Simulation summary

We ran optB88-vdW//rev-vdW-DF2 on bond scission in SiH₃Br* yielding SiH₃* + Br* on hexagonal MoSi₂(101̄1) terminated by Si atoms (remark: the same calculation in rev-vdW-DF2 missed its lab check; the saddle is mainly another motion than the bond's breaking; further bonds break past the saddle) and found that its activation barrier from the adsorbed reactant is 0.24 eV and its energy of the transition state relative to the gas-phase reactant is -0.22 eV. When the reaction Ir(PF₃)₃* → Ir(PF₃)₂* + PF₃* on Si-terminated IrSi(011) (axes b < a < c) is calculated with RPBE//rev-vdW-DF2 (remark: the saddle has no imaginary mode on a rigid slab), the activation barrier from the adsorbed reactant is 0.78 eV. We ran r2SCAN+rVV10//rev-vdW-DF2 on the reaction SiFI* → SiF* + I* on Si-terminated TaSi2(10-12) (remark: the same calculation in rev-vdW-DF2 missed its lab check) and found that its activation barrier from the adsorbed reactant is 0.10 eV. We ran r2SCAN+rVV10//rev-vdW-DF2 on the reaction Ru(EtCp)2* → Ru(cyclo[C(CHCH3)CHCHCHCH])(EtCp)* + H* on Ru(0001) precovered with 1.3 (EtCp) per nm² (1.59 nm² surface supercell) (remark: the same calculation in rev-vdW-DF2 missed its lab check on clean surfaces' barriers) and found that its activation barrier from the adsorbed reactant is 0.51 eV and its energy of the transition state less that on the clean surface, both relative to the gas is 0.54 eV. When CH₄* dissociation to CH₃* + H* on the NiSi(111) surface exposing both Ni and Si is calculated with r2SCAN+rVV10//rev-vdW-DF2 (remark: the same calculation in rev-vdW-DF2 missed its lab check), the activation barrier from the adsorbed reactant is 1.09 eV and the energy of the transition state relative to the gas-phase reactant is 0.92 eV. We ran RPBE//rev-vdW-DF2 on HCOO* dissociation to CO₂* + H* on F/Ir(111) with 13.6 F atoms/nm² (1.03 nm² surface supercell) (remark: the barrier may be too high, as the path starts above the reactants' lowest state; the saddle is mainly another motion than the bond's breaking) and found that its activation barrier from the adsorbed reactant is 1.62 eV and its reverse activation barrier from the separately adsorbed products is 1.60 eV. When cleavage of hydrogen from surface-bound CH₃N, with CH₂N and H both staying adsorbed, on Al₃Ta(110) terminated by aluminum is calculated with RPBE//rev-vdW-DF2, the activation barrier from the adsorbed reactant is 1.18 eV. When cleavage of SiF₂CH₃* into CH₃* and SiF₂* on MnP-type RhSi(011) terminated by Si (axis convention b < a < c) is calculated with optB88-vdW//rev-vdW-DF2 (remark: the same calculation in rev-vdW-DF2 missed its lab check), the activation barrier from the adsorbed reactant is 0.64 eV. When the surface reaction *BF → *B + *F on the Mo(321) surface already carrying 23.4 boron atoms per nm² (1.11 nm² surface supercell) is calculated with rev-vdW-DF2 (remark: this method missed its lab check on clean surfaces' barriers; the layer has a lower arrangement that the search missed), the activation barrier from the adsorbed reactant is 1.09 eV and the energy of the transition state less that on the clean surface, both relative to the gas is 0.73 eV. We ran optB88-vdW//rev-vdW-DF2 on ring opening of adsorbed cyclo[CCCHCHCCCHCH] to adsorbed CHCHCCCHCHCC on the mixed Al/Ir-terminated IrAl(110) surface (remark: the same calculation in rev-vdW-DF2 missed its lab check) and found that its activation barrier from the adsorbed reactant is 1.81 eV. When cleavage of hydrogen from surface-bound CH₂CNCH₂, with CH₂CNCH and H both staying adsorbed, on RuAl(100) terminated by aluminum is calculated with optB88-vdW//rev-vdW-DF2 (remark: the same calculation in rev-vdW-DF2 missed its lab check; the barrier may be too low, as DFT didn't follow the whole path), the activation barrier from the adsorbed reactant is 1.86 eV. When the reaction CH3C(C)CH2* → CH3C(C)CH* + H* on Al-terminated Al3Ti(110) is calculated with r2SCAN+rVV10//rev-vdW-DF2 (remark: the same calculation in rev-vdW-DF2 missed its lab check), the activation barrier from the adsorbed reactant is 1.31 eV. We ran rev-vdW-DF2 on the reaction Ti(NH2)F4* → Ti(NH)F4* + H* on N/Ti-terminated TiN(100) (remark: this method missed its lab check) and found that its activation barrier from the adsorbed reactant is 1.28 eV. We ran optB88-vdW//rev-vdW-DF2 on loss of one H atom from adsorbed C₂H₅ to the surface, forming CH₃CH* and H*, on Si-terminated TiSi₂ (C54) (111) (remark: the same calculation in rev-vdW-DF2 missed its lab check) and found that its activation barrier from the adsorbed reactant is 0.91 eV. We ran r2SCAN+rVV10//rev-vdW-DF2 on the decomposition of surface-bound CH₂CCH to surface-bound CHCCH and hydrogen adatom on Rh(211) (remark: the same calculation in rev-vdW-DF2 missed its lab check; the slab's lower magnetic state isn't used) and found that its activation barrier from the adsorbed reactant is 0.62 eV. When bond scission in MoO(NH)(OH)Cl* to give MoO(NH)Cl* and OH* on a β-Mo₂N(001) slab terminated by Mo and N atoms is calculated with rev-vdW-DF2 (remark: this method missed its lab check), the activation barrier from the adsorbed reactant is 0.97 eV.